Simulation summary

1. trigonal Ba₆N₃HCl₂ [P3̄m1]: r²SCAN+rVV10 shifted to the HSE06 gap RI at 589 nm (polarization ⊥ c) 2.46, index of refraction along c at a wavelength of 589 nm 2.47